Simulation summary

With transition-state theory on HSE06-D3(BJ)//r²SCAN+rVV10 with a CCSD(T) cluster correction, we obtain for the etch step (*O)3SiCl + Cl2(g) → (*O)2SiCl2 + *OCl (Cl2 breaking the Si-O back bond) on α-cristobalite SiO2(101) with 4.9 Cl per nm² (1.63 nm² cell) (remark: r2SCAN+rVV10 missed its lab check on barriers; a lower path may exist) a log10 of the reaction rate per free site in s⁻¹ from the gas phase at 1 Torr and 25 °C of -56.1, a log10 of the reaction rate per free site in s⁻¹ from the gas phase at 1 Torr and 250 °C of -31.3, a log10 of the reaction rate per free site in s⁻¹ from the gas phase at 1 Torr and 600 °C of -17.9, a log₁₀ of the surface reaction rate constant k (s⁻¹) from the adsorbed state at 25 °C of -50.4, a log₁₀ of the surface reaction rate constant k (s⁻¹) from the adsorbed state at 250 °C of -24.0 and a log₁₀ of the surface reaction rate constant k (s⁻¹) from the adsorbed state at 600 °C of -9.9.
Calculations on the ligand transfer F* + SiH2Cl2 → Cl* + SiH2FCl, which hands Cl to a top Zn atom (originally bonded to 4 F and 1 O) on surface-fluorinated wurtzite ZnO(10-10), θ(F) = 11.9 nm⁻² (1.34 nm² surface cell) with transition-state theory on ωB97M-V//r²SCAN+rVV10 (remark: r2SCAN+rVV10 missed its lab check on barriers; the surface is metastable, as it has a lower form) yield a log10 of the reaction rate per free site (s⁻¹) from the gas at 1 Torr and 150 °C of 0.7, a log10 of the reaction rate per free site (s⁻¹) from the gas at 1 Torr and 250 °C of 0.8, a log10 of the reaction rate per free site (s⁻¹) from the gas at 1 Torr and 350 °C of 0.8, a log10 k (k in s⁻¹) at 150 °C, starting from the adsorbed state of 5.9, a log10 k (k in s⁻¹) at 250 °C, starting from the adsorbed state of 7.0 and a log10 k (k in s⁻¹) at 350 °C, starting from the adsorbed state of 7.7.
Calculations on the etch step (*N)3SiF + H(g) → (*N)2SiHF + *N• (H• breaking the Si-N back bond, from the Si side) on amorphous Si3N4 surface with 4.3 F/nm² and 4.3 NH/nm² (reacting Si (initial bonds F 1.58, N 1.73, N 1.77, N 1.80 Å, 1.80 Å bond broken), 1.16 nm² cell area) with transition-state theory on rev-vdW-DF2//r²SCAN+rVV10 (remark: r2SCAN+rVV10 missed its lab check on barriers; a lower path may exist; its edge-sharing tetrahedra may be unusually reactive; one patch of a glass that a learned potential made; one site of one small amorphous model; semilocal DFT tends to lower or remove radicals' barriers; the surface is metastable, as it has a lower form) yield a log10 of the reaction rate per free site in s⁻¹ from the gas phase at 1 Torr and 25 °C of 0.7, a log10 of the reaction rate per free site in s⁻¹ from the gas phase at 1 Torr and 250 °C of 2.5, a log10 of the reaction rate per free site in s⁻¹ from the gas phase at 1 Torr and 600 °C of 3.4, a log₁₀ of the surface reaction rate constant k (s⁻¹) from the adsorbed state at 25 °C of 5.1 and a log₁₀ of the surface reaction rate constant k (s⁻¹) from the adsorbed state at 250 °C of 8.5.
Calculations on the ligand transfer F* + HBr → Br* + HF, which hands Br to the added Zr atom (originally bonded to 6 F) on β-ZrF4(100) with one added ZrF4 unit (1.54 nm² surface cell) with transition-state theory on ωB97M-V//r²SCAN+rVV10 (remark: r2SCAN+rVV10 missed its lab check on barriers; the products lie above the transition state) yield a log10 of the reaction rate per free site (s⁻¹) from the gas at 1 Torr and 150 °C of 1.7, a log10 of the reaction rate per free site (s⁻¹) from the gas at 1 Torr and 250 °C of 1.8, a log10 of the reaction rate per free site (s⁻¹) from the gas at 1 Torr and 350 °C of 1.8, a log10 k (k in s⁻¹) at 150 °C, starting from the adsorbed state of 8.2, a log10 k (k in s⁻¹) at 250 °C, starting from the adsorbed state of 9.1 and a log10 k (k in s⁻¹) at 350 °C, starting from the adsorbed state of 9.7.
With transition-state theory on HSE06-D3(BJ)//r²SCAN+rVV10, we obtain for the etch step *TiF + HCl(g) → *TiF-Cl + H (on 1 O) (HCl splitting its H-Cl bond) on fluorine-terminated (110) face of rutile TiO2 with 5.2 bridging and 5.2 singly coordinated F per nm² (1.15 nm² surface cell) (remark: not checked against measurements; sensitive to the slab's thickness; the surface is metastable, as it has a lower form) a log10 of the reaction rate per free site (s⁻¹) from the gas at 1 Torr and 25 °C of -22.9, a log10 of the reaction rate per free site (s⁻¹) from the gas at 1 Torr and 250 °C of -12.1, a log10 of the reaction rate per free site (s⁻¹) from the gas at 1 Torr and 600 °C of -6.3, a log10 k (k in s⁻¹) at 25 °C, starting from the adsorbed state of -17.7 and a log10 k (k in s⁻¹) at 250 °C, starting from the adsorbed state of -5.4.
With transition-state theory on RPBE//r²SCAN+rVV10, we obtain for the etch step PF3(g) → F (on 1 Ge) + PF2 (on 1 O) (PF3 breaking its P-F bond) on rutile-structured GeO2 (110) surface without adsorbates (1.07 nm² surface cell) (remark: not checked against measurements; sensitive to the slab's thickness) a log10 of the reaction rate per free site in s⁻¹ from the gas phase at 1 Torr and 25 °C of -16.0, a log10 of the reaction rate per free site in s⁻¹ from the gas phase at 1 Torr and 250 °C of -8.8 and a log10 of the reaction rate per free site in s⁻¹ from the gas phase at 1 Torr and 600 °C of -4.7.
Calculations on the reaction H2O → OH* + H* (dissociative adsorption) on bare InP(110) (1.47 nm² cell) with transition-state theory on r²SCAN+rVV10 (remark: this method missed its lab check on barriers) yield a log10 of the reaction rate per free site in s⁻¹ from the gas at 1 Torr and 200 °C of -2.0, a log10 of the reaction rate per free site in s⁻¹ from the gas at 1 Torr and 300 °C of -1.3, a log10 of the reaction rate per free site in s⁻¹ from the gas at 1 Torr and 400 °C of -0.7, a log10 k (s⁻¹) for barrier crossing from the adsorbed state, 100 °C of -5.1, a log10 k (s⁻¹) for barrier crossing from the adsorbed state, 200 °C of -1.4 and a log10 k (s⁻¹) for barrier crossing from the adsorbed state, 300 °C of 1.1.
Calculations on the reaction GeH4(g) → GeH3* + H* (dissociative adsorption) at two top atoms that face each other across a trough (bare Si and bare Si) on Si(110) surface with its remaining dangling bonds terminated by H (1.25 nm² surface cell) with transition-state theory on r²SCAN+rVV10 (remark: this method missed its lab check on barriers; a barrierless path may exist; the saddle may be that of another motion) yield a log10 of the reaction rate per free site in s⁻¹ from the gas at 1 Torr and 400 °C of 2.7, a log10 of the reaction rate per free site in s⁻¹ from the gas at 1 Torr and 600 °C of 2.8, a log10 of the reaction rate per free site in s⁻¹ from the gas at 1 Torr and 800 °C of 2.8 and a log10 of the reaction rate per free site in s⁻¹ from the gas at 1 Torr and 1000 °C of 2.9.